With harmonic transition-state theory on r2SCAN+rVV10//rev-vdW-DF2, we obtain for the reaction Ru(CH3C(O)CC(CH3)O)(acac)* → Ru(acac)* + CH3C(O)CC(CH3)O* on Ru/Si-terminated CsCl-type RuSi(110) (acac: acetylacetonate) (remark: the same calculation in rev-vdW-DF2 missed its lab check on barriers; the saddle has no imaginary mode on a rigid slab) a log10 of the forward rate constant in s⁻¹ (200 °C) of 2.0, a log10 of the forward rate constant in s⁻¹ (300 °C) of 4.1, a log10 of the forward rate constant in s⁻¹ (400 °C) of 5.6 and a log10 of the backward rate constant in s⁻¹ (300 °C, per site at unit coverages) of 3.8.
With harmonic transition-state theory on rev-vdW-DF2, we obtain for the conversion of adsorbed CH$_{3}$C(CH)CHC(CH$_{2}$)CH$_{3}$ and adsorbed oxygen into adsorbed CH$_{3}$C(C)CHC(CH$_{2}$)CH$_{3}$ and adsorbed OH on Ru(0001) (remark: this method missed its lab check on barriers) a log10 of the forward rate constant in s⁻¹ (200 °C, per site at unit coverages) of -0.5, a log10 of the forward rate constant in s⁻¹ (300 °C, per site at unit coverages) of 1.9, a log10 of the forward rate constant in s⁻¹ (400 °C, per site at unit coverages) of 3.7 and a log10 of the backward rate constant in s⁻¹ (300 °C, per site at unit coverages) of 4.2.
Calculations on the reaction NH3* → NH2* + H* on Al-terminated γ-TiAl(110) with harmonic transition-state theory on RPBE//rev-vdW-DF2 yield a log10 of the forward rate constant in s⁻¹ (200 °C) of 2.4, a log10 of the forward rate constant in s⁻¹ (300 °C) of 4.1, a log10 of the forward rate constant in s⁻¹ (400 °C) of 5.3, a log10 of the backward rate constant in s⁻¹ (300 °C, per site at unit coverages) of 0.6 and a log10 of the reaction probability per collision from the gas (300 °C) of -6.6.
With harmonic transition-state theory on rev-vdW-DF2, we obtain for breakdown of Ti(NH3)I3 already adsorbed on N/Ti-terminated TiN(100) into TiI3* and NH3* (remark: this method missed its lab check on barriers; the saddle has no imaginary mode on a rigid slab) a log10 of the forward rate constant in s⁻¹ (200 °C) of 7.6, a log10 of the forward rate constant in s⁻¹ (300 °C) of 8.5 and a log10 of the forward rate constant in s⁻¹ (400 °C) of 9.1.
With harmonic transition-state theory on r2SCAN+rVV10//rev-vdW-DF2, we obtain for the reaction CH3C(C)NH* → CH3CNH* + C* on Rh(111) (remark: the same calculation in rev-vdW-DF2 missed its lab check on barriers; the slab's lower magnetic state isn't used) a log10 of the forward rate constant in s⁻¹ (200 °C) of 5.7, a log10 of the forward rate constant in s⁻¹ (300 °C) of 6.9, a log10 of the forward rate constant in s⁻¹ (400 °C) of 7.8 and a log10 of the backward rate constant in s⁻¹ (300 °C, per site at unit coverages) of 4.7.
Calculations on Al(N(CH$_{3}$)$_{2}$)(acac)* → Al(acac)* + N(CH$_{3}$)$_{2}$* on the Al/Co-terminated CoAl(110) surface (acac: acetylacetonate) with harmonic transition-state theory on rev-vdW-DF2 (remark: this method missed its lab check on barriers) yield a log10 of the forward rate constant in s⁻¹ (200 °C) of 3.7, a log10 of the forward rate constant in s⁻¹ (300 °C) of 5.2, a log10 of the forward rate constant in s⁻¹ (400 °C) of 6.4 and a log10 of the backward rate constant in s⁻¹ (300 °C, per site at unit coverages) of 8.4.
With harmonic transition-state theory on rev-vdW-DF2, we obtain for the reaction AlCl* → Al* + Cl* on the Al/Rh-terminated RhAl(110) surface (remark: this method missed its lab check on barriers) a log10 of the forward rate constant in s⁻¹ (200 °C) of 2.5, a log10 of the forward rate constant in s⁻¹ (300 °C) of 4.2, a log10 of the forward rate constant in s⁻¹ (400 °C) of 5.4, a log10 of the backward rate constant in s⁻¹ (300 °C, per site at unit coverages) of 11.4 and a log10 of the reaction probability per collision from the gas (300 °C) of 0.0.
Calculations on the reaction Mo((CH3)3CN)2(N(CH3)2)2* → Mo((CH3)3CN)2(CH3NCH2)(N(CH3)2)* + H* on Mo(110) precovered with 24.0 B per nm² (1.75 nm² cell) with harmonic transition-state theory on RPBE//rev-vdW-DF2 (remark: the barrier may be too high, as the path starts above the reactants' lowest state; the search may have missed a lower arrangement of the layer) yield a log10 of the forward rate constant in s⁻¹ (200 °C) of -3.3, a log10 of the forward rate constant in s⁻¹ (300 °C) of -0.5, a log10 of the forward rate constant in s⁻¹ (400 °C) of 1.5, a log10 of the backward rate constant in s⁻¹ (300 °C, per site at unit coverages) of 6.5 and a log10 of the reaction probability per collision from the gas (300 °C) of -16.4.